DFT-HSE06 run on Th₂N₂Te [#139] finished: calculated E_gap = 2.32 eV
r²SCAN+rVV10 run on 15R-zinc(II) sulfide [#160], (112̄0) slab finished: ionisation energy = 6.40 eV [experiment: ZnS (phase not stated): ionisation energy 7.5 eV]
DFT-r2SCAN run on Al2O3 [Pbcn] finished: calculated lowest direct bandgap = 6.56 eV [experiment: Al2O3 (sapphire, R-3c): band gap 9.0 eV (300 K)]
DFT-r2SCAN run on Rh₄Sn₃As [#6] finished: mass density = 9.81 g cm⁻³, energy above the convex hull of competing phases = 33 meV per atom, energy of cohesion = 4.80 eV/atom, DOS at EF = 0.48 per eV per atom
HSE06+D3 run on ZnBeS₂ [#160] finished: total magnetic moment per atom = 0.00 μ_B/atom
DFT-r2SCAN run on YMoN₂ [#2], temperature: 300 finished: largest principal value of the r2SCAN BTE lattice thermal conductivity tensor at 300 K = 18.99 W/(m·K), κL (avg., isotopically pure, 300 K, r2SCAN-BTE) = 17.47 W/(m·K), four-phonon scattering fraction for heat-carrying modes at 300 K from the Boltzmann transport equation with r2SCAN = 3.0 %, mean free path above which phonons carry half of the heat at 300 K (Boltzmann transport, r²SCAN) = 70.8 nm, κph,a (300 K, r2SCAN BTE) = 18.82 W/(m·K), κL along b at 300 K (r2SCAN, phonon BTE) = 16.14 W/(m·K)
BSE on r²SCAN run on Al₄C₂SeS [#156] finished: C K-edge XLD = 1.10 Mb, BSE depth of the lowest-energy C K-edge XAS peak below the CBM = -1.1 eV
DFT-r2SCAN run on Ti4TaOs [P3m1], (10-12) surface finished: surface energy = 2.36 J/m²
DFT-HSE06 run on PbTbCuSe3 [Pnma] (remark: 4f levels left out) finished: calculated E_gap = 2.11 eV
PBEsol, with HSE06's band energies run on ZnBeTe₂ [#115] finished: acoustic scattering fraction of the p-type resistivity ρac/ρ (nearest 5%) = 5 %, hole transport lifetime τtr = 67 fs, hole mobility parallel to the c axis of a uniaxial crystal = 230 cm² V⁻¹ s⁻¹, μh (best axis, full matrix elements) = 310 cm² V⁻¹ s⁻¹, magnitude of the thermoelectric power α for hole doping of 10¹⁸ cm⁻³ within that model = 330 uV/K, hole density-of-states effective mass (HSE06 bands) = 0.35 m₀
r²SCANh, of the electrons alone, at long wavelengths run on ZnIn₂SnO₆ [#146] finished: refractive index anisotropy (Δn) = 0.050, index of refraction = 2.025
r²SCAN+rVV10 run on Ag₂CuAsO₄ [#1] finished: mean atomic volume = 13.2 Å³ per atom